Calculated properties

According to r2SCAN, orthorhombic Pd3Pt2Ag3 intermetallic [#71] has an imaginary part of the interband dielectric function at 3 eV of 10 and an imaginary part of the interband dielectric function at 5 eV of 4.8.

At the r2SCAN level, orthorhombic Y2NiCu3 intermetallic [#25] shows an average volume of yttrium atoms by Bader partitioning of 15.6 Å3, an average volume of nickel atoms by Bader partitioning of 19.1 Å3 and an average volume of copper atoms by Bader partitioning of 19.0 Å3.

According to r2SCAN, Fr2IrF6 [I4/mmm] has a local magnetic moment on Ir of 0.51 Bohr magnetons.

According to r2SCAN, orthorhombic Mn4Co3Ru intermetallic [#47] has an average volume of manganese atoms by Bader partitioning of 10.5 Å3, an average volume of cobalt atoms by Bader partitioning of 12.6 Å3 and an average volume of ruthenium atoms by Bader partitioning of 16.2 Å3.

According to r2SCAN, orthorhombic Ti6Mn5Ru intermetallic [#71] has a μ0M of 0.32 T and a Fermi-level spin polarization of -69 %.

According to r2SCAN, Dy2Mn12P7 [P-6] has a Fermi-level DOS projected onto Dy 5d orbitals (per eV per Dy atom) of 0.47, a Fermi-level DOS projected onto Mn 3d orbitals (per eV per Mn atom) of 0.69 and a Fermi-level DOS projected onto P 3p orbitals (per eV per P atom) of 0.10.

At the r²SCAN+rVV10 level, orthorhombic Cs2ZnHfS4 (cesium zinc hafnium sulfide) [#70] shows an E_hull of 60 meV/atom, a cohesive energy Ec of 4.30 eV atom⁻¹, a crystal density of 4.16 g/cc and a formation energy E_f calculated with spin–orbit coupling (SOC) of -1.521 eV atom⁻¹.

According to r²SCAN+rVV10, rhombohedral TlScSeS [#160] has a Se-site Vzz of 4.39 ×10²¹ V/m², an EFG asymmetry parameter η at the Se site of 0.00, a S-site Vzz of 1.00 ×10²¹ V/m², an EFG asymmetry parameter η at the S site of 0.00, a S NQCC (absolute value) of 1.68 MHz and a maximum sulfur nuclear quadrupole resonance (NQR) frequency of 0.839 MHz.

At the r2SCAN level, hexagonal Mg4Al3 intermetallic [#176] shows a Re(ε) at 633 nm of -38 and an imaginary permittivity ε″ at 633 nm of 16.

At the r2SCAN level, orthorhombic InBO3 [#62] shows an energy separation ΔE to the next valence band of 0.00 eV.

According to r2SCAN, orthorhombic PdAu2Al6 intermetallic [#71] has an average net Bader charge per Pd atom of -3.65 e, an average net Bader charge per Au atom of -3.55 e and an average net Bader charge per Al atom of 1.79 e.

According to r²SCAN+U, LiCaCrF6 [P312] has a μ0M of 0.32 T.

According to r2SCAN, tetragonal TiMnRh6 intermetallic [#123] has an average net Bader charge per Ti atom of 1.57 e, an average net Bader charge per Mn atom of 0.91 e and an average net Bader charge per Rh atom of -0.41 e.

At the r2SCAN level, PdAu6Al [Amm2] shows an average volume of palladium atoms by Bader partitioning of 16.8 Å3, an average volume of gold atoms by Bader partitioning of 18.4 Å3 and an average volume of aluminum atoms by Bader partitioning of 7.1 Å3.

According to r2SCAN, tetragonal CaCu6As4 (calcium copper arsenide) [#139] has a closest Cu–As contact distance of 2.43 angstrom and a closest Ca–As contact distance of 3.15 angstrom.

According to r2SCAN, CaIrP [P213] has an electronic density of states at the Fermi level N(EF) of 0.19 per eV per atom.